compound, symmetry, case, measured, theory, result
NbRb3O4, "I-42m, #121", (100)-plane biaxial strain: +1.5%, -, SCAN, calculated lowest direct band-gap energy E_dir 3.660 eV
SnGe2SeTe2, "Cm, #8", -0.75% axial strain in the [010] direction, -, HSE06@PBE, calculated lowest direct band-gap energy E_dir 0.726 eV
Hg4PbCdSe2Te4, "C2, #5", -, -, evGW0@r2SCAN, calculated lowest direct band-gap energy E_dir 2.207 eV
ZrAg2Ba2Se4S, "Cm, #8", -, -, HSE06, calculated lowest direct band-gap energy E_dir 1.125 eV
Sn2Rb2O3, "R-3m, #166", sheared by +2.4% between the [1-100] and [0001] axes, -, optB88-vdW, calculated lowest direct band-gap energy E_dir 1.166 eV
BaGeAs2O8, "C2/m, #12", (001)-plane biaxial strain: -0.8%, -, HSE06, calculated lowest direct band-gap energy E_dir 5.102 eV; median optical transition energy E_med 12.33 eV
Ag4MgCaSi2S8, "Amm2, #38", -, -, r2SCAN, calculated lowest direct band-gap energy E_dir 2.006 eV
CdCaAs, "C2/m, #12", in the unit cell of CaZnAs, -, LDA, calculated lowest direct band-gap energy E_dir 1.073 eV
Ba2LaTaO6, C2/m, -0.5% uniaxial strain along [100], -, HSE06, calculated lowest direct band-gap energy E_dir 5.190 eV
CoAgK2Cl6, "P-3m1, #164", -, -, B3LYP, calculated lowest direct band-gap energy E_dir 2.854 eV
tialite (aluminium titanate), -, +2% axial strain along [001] at fixed cross-section, -, HSE06, calculated lowest direct band-gap energy E_dir 4.974 eV
Y2Ge2O7, P43212, -, -, r2SCAN, calculated lowest direct band-gap energy E_dir 4.694 eV
Al5PAs4, Imm2, on the lattice of Ga5PAs4, -, PBEsol, calculated lowest direct band-gap energy E_dir 1.272 eV
In2Al5P5Sb2, R3m, on the lattice of In2Al5P5As2, -, MS1, calculated lowest direct band-gap energy E_dir 1.015 eV
chalcopyrite CdSiAs2, I-42d, -2% uniaxial strain along [001], "unstrained CdSiAs2 (chalcopyrite, I-42d): band gap 1.55 eV", HSE06, calculated lowest direct band-gap energy E_dir 1.469 eV; directional harmonic mean hole mass ⟨1/m_h*⟩⁻¹ 0.178 m_e; E(ε) − E(0) 1.639 meV atom⁻¹; tension-positive uniaxial stress -1.004 GPa
AuNaS2, "Cmcm, #63", -, -, HSE06, calculated lowest direct band-gap energy E_dir 1.820 eV